Calculated properties

Crystal & Case & Theory & Remark & Result \\
\hline
gas-phase ligand-exchange reaction ScHCl$_{2}$ + AlH$_{3}$ → ScH$_{2}$Cl + AlH$_{2}$Cl & - & ωB97M-V//ωB97X-D3(BJ) & not checked against measurements & H(products) − H(reactants) at 298 K 59.7 kJ mol⁻¹; Gibbs free energy of the products relative to the reactants at 100 °C and 1 bar 55.4 kJ mol⁻¹; Gibbs free energy of the products relative to the reactants at 200 °C and 1 bar 53.9 kJ mol⁻¹; Gibbs free energy of the products relative to the reactants at 300 °C and 1 bar 52.3 kJ mol⁻¹; Gibbs free energy of the products relative to the reactants at 400 °C and 1 bar 50.7 kJ mol⁻¹ \\
gas-phase reaction MoH2Cp2 + cyclo[CH2SiH2CH2SiH2] → MoH(CH2SiH2CH2SiH3)Cp2 & second reactant: a molecular model of a carbosilane ring of two Si; surface modeled: a low-k organosilicate & PW6B95-D3(BJ)//ωB97X-D3(BJ) & not checked against measurements & H(products) − H(reactants) at 298 K -21.1 kJ mol⁻¹ \\
gas-phase reaction of Co(acac)2 with SiHCl$_{3}$ to form Co(SiCl$_{3}$)(acac) and acetylacetone (Hacac) & Hacac: acetylacetone (enol), acac: acetylacetonate & ωB97M-V//ωB97X-D3(BJ) & not checked against measurements & H(products) − H(reactants) at 298 K 153.4 kJ mol⁻¹; Gibbs free energy of the products relative to the reactants at 100 °C and 1 bar 140.3 kJ mol⁻¹; Gibbs free energy of the products relative to the reactants at 200 °C and 1 bar 137.4 kJ mol⁻¹; Gibbs free energy of the products relative to the reactants at 300 °C and 1 bar 134.6 kJ mol⁻¹; Gibbs free energy of the products relative to the reactants at 400 °C and 1 bar 131.9 kJ mol⁻¹ \\
the gas-phase ligand exchange MoCp2Cl2 + SiH3N(CH3)2 → Mo(N(CH3)2)Cp2Cl + SiH3Cl & - & PW6B95-D3(BJ)//ωB97X-D3(BJ) & not checked against measurements & H(products) − H(reactants) at 298 K 52.5 kJ mol⁻¹ \\
gas-phase protolysis Co(acac)2 + H2O2 → Co(acac)(OOH) + Hacac & Hacac: acetylacetone (enol), acac: acetylacetonate & PBE0-D3(BJ)//ωB97X-D3(BJ) & the same calculation in ωB97M-V missed its lab check on transition metals' reaction enthalpies & H(products) − H(reactants) at 298 K 100.2 kJ mol⁻¹ \\
gas-phase abstraction Pt(MeCp)(CH3)3 + F → Pt(MeCp)(CH2)(CH3)2 + HF & - & ωB97M-V//ωB97X-D3(BJ) & this method missed its lab check on transition metals' reaction enthalpies & H(products) − H(reactants) at 298 K -143.2 kJ mol⁻¹; Gibbs free energy of the products relative to the reactants at 100 °C and 1 bar -151.0 kJ mol⁻¹; Gibbs free energy of the products relative to the reactants at 200 °C and 1 bar -153.5 kJ mol⁻¹; Gibbs free energy of the products relative to the reactants at 300 °C and 1 bar -156.2 kJ mol⁻¹; Gibbs free energy of the products relative to the reactants at 400 °C and 1 bar -158.9 kJ mol⁻¹ \\
vapor-phase oxidative addition (OA) step IrCl(CO)$_{2}$ + CH$_{4}$ → IrH(CH$_{3}$)Cl(CO)$_{2}$ & - & r²SCAN-D4//ωB97X-D3(BJ) & the same calculation in ωB97M-V missed its lab check on transition metals' reaction enthalpies & H(products) − H(reactants) at 298 K 0.7 kJ mol⁻¹ \\
gas-phase conversion of TiHBr$_{3}$ to TiH$_{2}$Br$_{2}$ via protonolysis by H$_{2}$ with release of HBr & - & PBE0-D3(BJ)//ωB97X-D3(BJ) & the same calculation in ωB97M-V missed its lab check on transition metals' reaction enthalpies & H(products) − H(reactants) at 298 K 187.9 kJ mol⁻¹ \\
gas-phase abstraction Ir(acac)3 + OH → Ir(CH3C(O)CHC(CH2)O)(acac)2 + H2O & acac: acetylacetonate & PW6B95-D3(BJ)//ωB97X-D3(BJ) & the same calculation in ωB97M-V missed its lab check on transition metals' reaction enthalpies & H(products) − H(reactants) at 298 K -100.4 kJ mol⁻¹ \\
gas-phase ligand exchange Ir(acac)(cod) + SiH(CH3)3 → IrH(cod) + Si(CH3)3(OC(CH3)(CHC(CH3)(O))) & acac: acetylacetonate, cod: 1,5-cyclooctadiene & ωB97M-V//ωB97X-D3(BJ) & not checked against measurements & H(products) − H(reactants) at 298 K 141.4 kJ mol⁻¹; Gibbs free energy of the products relative to the reactants at 100 °C and 1 bar 124.9 kJ mol⁻¹; Gibbs free energy of the products relative to the reactants at 200 °C and 1 bar 120.8 kJ mol⁻¹; Gibbs free energy of the products relative to the reactants at 300 °C and 1 bar 116.7 kJ mol⁻¹; Gibbs free energy of the products relative to the reactants at 400 °C and 1 bar 112.6 kJ mol⁻¹ \\
bimolecular gas-phase insertion step SiHCl + In(CH$_{3}$)$_{3}$ → In(SiHClCH$_{3}$)(CH$_{3}$)$_{2}$ & - & ωB97M-V//ωB97X-D3(BJ) & - & H(products) − H(reactants) at 298 K -228.2 kJ mol⁻¹; Gibbs free energy of the products relative to the reactants at 100 °C and 1 bar -168.6 kJ mol⁻¹; Gibbs free energy of the products relative to the reactants at 200 °C and 1 bar -152.1 kJ mol⁻¹; Gibbs free energy of the products relative to the reactants at 300 °C and 1 bar -135.5 kJ mol⁻¹; Gibbs free energy of the products relative to the reactants at 400 °C and 1 bar -119.1 kJ mol⁻¹ \\
the gas-phase protolysis Mo(CH3O)F5 + CH3OH → Mo(CH3O)2F4 + HF & - & ωB97M-V//ωB97X-D3(BJ) & this method missed its lab check on transition metals' reaction enthalpies & H(products) − H(reactants) at 298 K -22.3 kJ mol⁻¹; Gibbs free energy of the products relative to the reactants at 100 °C and 1 bar -7.5 kJ mol⁻¹; Gibbs free energy of the products relative to the reactants at 200 °C and 1 bar -3.8 kJ mol⁻¹; Gibbs free energy of the products relative to the reactants at 300 °C and 1 bar -0.3 kJ mol⁻¹; Gibbs free energy of the products relative to the reactants at 400 °C and 1 bar 3.1 kJ mol⁻¹ \\